r2SCAN+rVV10 with HSE06 band edges run on SnSb2Te4 on InSe finished: CBO (SnSb2Te4 − InSe) = -0.377 eV
r2SCAN+rVV10 with HSE06 band edges run on PtTeS on MoS2 finished: CBO (PtTeS − MoS2) = -1.07 eV
r2SCAN+rVV10 with HSE06 band edges run on PbI2 on SnSe2 finished: CBO (PbI2 − SnSe2) = 0.767 eV
r2SCAN+rVV10 with HSE06 band edges run on GeS on GaS finished: CBO (GeS − GaS) = 0.424 eV
r2SCAN+rVV10 with HSE06 band edges run on HfNBr/In2Se3-tet vdW heterojunction finished: CBO (HfNBr − In2Se3-tet) = -0.0400 eV
r2SCAN+rVV10 with HSE06 band edges run on MoSe2 on PtSe2 finished: CBO (MoSe2 − PtSe2) = 0.248 eV
r2SCAN+rVV10 with HSE06 band edges run on MoSSe/MoSe2 vdW heterojunction finished: CBO (MoSSe − MoSe2) = 0.175 eV
r2SCAN+rVV10 with HSE06 band edges run on CdI2 on HfSe2 finished: CBO (CdI2 − HfSe2) = 1.19 eV
r2SCAN+rVV10 with HSE06 band edges run on PtS2/ZrS2 vdW heterojunction finished: CBO (PtS2 − ZrS2) = 0.711 eV
r2SCAN+rVV10 with HSE06 band edges run on SnS2/MoO3 vdW heterojunction finished: CBO (SnS2 − MoO3) = 1.47 eV
r2SCAN+rVV10 with HSE06 band edges run on Ca(OH)2/SnS2 vdW heterojunction finished: CBO (Ca(OH)2 − SnS2) = 3.89 eV
r2SCAN+rVV10 with HSE06 band edges run on GaSe/MoSTe vdW heterojunction finished: CBO (GaSe − MoSTe) = -0.0540 eV